Computed values

compound  space group  case  functional  remark  ΔH_f [eV atom⁻¹]
CoFeAl  I4mm  -  revTPSS  -  -0.3
Ag2TlNbO4  I-42m  -  r2SCAN meta-GGA  doubtful: it relaxed to a cell whose proportions differ from the given one's by over 8%  -1.5
Pb5Se3Te2  R-3m  -  MS2  doubtful: it includes the strain energy of another functional's geometry  -0.5
Ag4Zn2SiGeSe4Te4  C2  -  MACE-MPA-0 (machine-learned potential)  -  -0.3
Ti3GeO  Pm-3m  -  MS-B86bl  doubtful  -1.2
Ti3Mo3C4  P3m1  -  WC  doubtful: it includes the strain energy of another functional's geometry  -0.3
Au2CoSn  F-43m  -  MACE-MPA-0 (machine-learned potential)  -  0.2
D03 Fe3Ge  -  ferromagnetic  mBEEF  doubtful  -0.1
Pb2FeAsO6  Fm-3m  -  GGA-PBEsol  not the ground state  -1.2
C9H11NS3  P1  -  r²SCAN+rVV10  -  -0.1
K2Li4UO6  P-3m1  -  r²SCAN+D3(BJ)-ATM  -  -2.3
SnHg2ZnTe4  R3m  -  DFT-LDA  doubtful: it includes the strain energy of another functional's geometry  -0.2
Mg2Au2Ga  P4/mbm  -  rev-vdW-DF2  doubtful: it includes the strain energy of another functional's geometry  -0.4
SrMn3O4  Cmmm  -  r²SCAN-L  doubtful: it includes the strain energy of another functional's geometry  -1.9
SnSiO4  R3m  -  r2SCAN meta-GGA  -  -2.2
FeRhPt  I4mm  -  MS-B86bl  not the ground state  -0.1
Pb2ZnOsO6  I4/m  -  GGA-PBEsol  -  -1.2
Ta2WSiC4  P3m1  -  DFT-LDA  doubtful: it includes the strain energy of another functional's geometry  0.2
TiNi5  C2/m  -  MACE-MPA-0 (machine-learned potential)  -  -0.3
Sr4V3O10  I4/mmm  -  GGA-PBEsol  not the ground state; doubtful  -2.9
CdMoF6  P6_3/mmc  -  GGA-PBEsol  -  -2.1
Ga5PAs3Sb  Imm2  -  r²SCAN+rVV10  -  -0.4
Hf6CoTe2  P-62m  -  GGA-PBEsol  -  -0.5
Be2HgZn2Se5  R3m  -  GGA-PBEsol  -  -0.5